the Si¹⁺–O–Si⁴⁺ pathway for silicon migration (across 8, Si–O–Si angle of 135°) in model A of the interface between (110) silicon and SiO2 at -0.1% strain was studied in r2SCAN (VASP, relaxed), where its formation energy relative to the atom in crystalline Si equals 2.72 eV and its migration barrier equals 1.91 eV.
P migrating along Si²⁺–O–Si³⁺ at the Si(110)/SiO2 interface (model C, across site 28, Si–O–Si angle of 144°) was studied in PET-MAD (a learned potential), where its formation energy relative to the atom in crystalline Si equals 3.02 eV and its energy change in the hop equals 0.544 eV.
Within HSE06, an atom of germanium moving along the Si(III)-O-Si(IV) bridge (no. 3, bridging angle 124°) at the model A interface of silicon (111) and SiO2 under an applied strain of -1.0% is found to have a formation energy relative to the atom in crystalline Si of 4.38 eV and an energy change in the hop of 1.26 eV.
carbon diffusing via Si⁰–Si³⁺–O at the SiO2/Si(110) interface strained by -6.0% (model A, entry 8: d(Si–Si) = 2.34 Å, ∠Si–O–Si = 134°) was studied in r2SCAN (VASP, relaxed, arrangements: 3), where its formation energy relative to the atom in crystalline Si equals 0.299 eV and its energy change in the hop equals 4.15 eV.
Within HSE06 (VASP, on relaxed structures), aluminum migrating around site 14 along the O-Si⁴⁺-O linkage in -1.4%-strained thick rough Si(001)/SiO2 interface model C (Si-O-Si angles of 132° and 160°) is found to have a formation energy relative to the atom in crystalline Si of 1.97 eV and a migration barrier of 2.27 eV.
N hopping along Si³⁺-CH2(for O)-Si³⁺ at a rough Si(001)/SiO2 interface (across 21: Si-O-Si 146°) at +5.0% strain was studied in PET-MAD (a learned potential), where its formation energy relative to the atom in crystalline Si equals -0.0851 eV and its migration barrier equals 0.969 eV.
Within PET-MAD (a learned potential), Si hopping along Si⁰-C(for Si³⁺)-O at a Si(110)/SiO2 interface, model G (entry 7: Si-Si 2.42 Å, Si-O-Si 128°) at -9.0% strain is found to have a formation energy relative to the atom in crystalline Si of 2.84 eV and an energy change in the hop of -1.56 eV.
Within PET-MAD (a learned potential), gallium diffusion along the Si²⁺-O-Si³⁺ bridge (site 19, bond angle 148°) in model B of the SiO2/Si(001) interface at a strain of -1.2% is found to have a formation energy relative to the atom in crystalline Si of 4.08 eV and an energy change in the hop of 0.949 eV.
Within PET-MAD (a learned potential), Sb hopping along O-Si⁴⁺-O in amorphous SiO2, model C (around 60: Si-O-Si 131° and 129°) is found to have a formation energy relative to the atom in crystalline Si of 3.55 eV and an energy change in the hop of 0.0342 eV.
Pb hopping along Si⁰-Si²⁺-O at a Si(110)/SiO2 interface, model C (entry 49: Si-Si 2.38 Å, Si-O-Si 141°) at +3.2% strain was studied in PET-MAD (a learned potential), where its formation energy relative to the atom in crystalline Si equals 3.59 eV and its energy change in the hop equals -2.38 eV.